DFT results

Task: estimate the DFT-r2SCAN result for Sr₃GeBr₂ (No. 71).
Answer: magnetic moment 0.00 μB/atom

Q: What does DFT-r2SCAN give for BaMg2Cu2 (C2/m)?
A: The volume is 24.7 Å³/atom.

Task: estimate the DFT-HSE06 result for K₅AgI₄ (No. 139).
Answer: calculated least direct gap 2.39 eV

Q: What does PBEsol+DMFT at 600 K with a fixed double counting, paramagnetic give for Mn₂Co₃Al (No. 164) (double counting: fixed, bands: pbesol, kelvin: 600)?
A: The paramagnet's gap by DMFT is 0.0 eV, the lasting local moment by DMFT is 3.24 μB and the largest instantaneous local moment along one axis by DMFT is 3.46 μB.

Q: What does DFT-r2SCAN give for PdBe₅ (No. 216)?
A: The volume is 8.9 Å³/atom.

Q: What does DFT-HSE06 give for ScBr2Cl (C2/m)?
A: The calculated least direct gap is 4.14 eV.

Task: estimate the HSEsol result for NiTeO3 (Pnma).
Answer: volume 11.2 Å³/atom

Task: estimate the DFT-r2SCAN result for Cr₂Se₃ (No. 163).
Answer: density 5.53 g/cm³, energy above competing phases -26 meV/atom, cohesive energy 3.75 eV/atom and states at Fermi level 0.03 per eV per atom
Measurements on Cr2Se3 (M (monoclinic, I2/m), C2/m) find a density of 5.8 g/cm³. Measurements on Cr2Se3 (phase not stated) find a cohesive energy of 3.47 eV per atom (heats of formation).

Q: What does derived from diffusion Monte Carlo on cohesion (with LDA's fixed nodes) and from the RPA on formation and cohesion (on r²SCAN's orbitals) give for Sr₂(CN₂)Cl₂ (No. 12)?
A: The shortfall of the RPA's cohesive energy is 0.22 eV per atom.

Q: What does DFT-r2SCAN give for the (010) surface of TiMoB (Cmcm)?
A: The surface energy is 2.75 J/m2.

Task: estimate the AFQMC on cohesion (with the RPA's size correction) result for Be2SeS (P-4m2).
Answer: cohesive energy by AFQMC 4.31 eV per atom and share of the cohesive energy that comes from correlation 28 %

Q: What does DFT-r2SCAN give for SrCa(CO₃)₂ (No. 26)?
A: The bulk modulus is 71 GPa.

Q: What does DFT-r2SCAN give for TlCrS₂ (No. 160)?
A: The density is 6.42 g/cm³, the energy above competing phases is 10 meV/atom and the cohesive energy is 3.71 eV/atom.

Task: estimate the DFT-r2SCAN result for RhSbAs (No. 14).
Answer: shear modulus 81 GPa and Young's modulus 202 GPa

Task: estimate the DFT-r2SCAN result for Mn₃As (No. 63).
Answer: density 6.51 g/cm³, energy above competing phases -2 meV/atom, cohesive energy 3.41 eV/atom and states at Fermi level 0.57 per eV per atom

Q: What does HSE06+D3 give for beta-As₄S₄?
A: The magnetic moment is 0.00 μB/atom.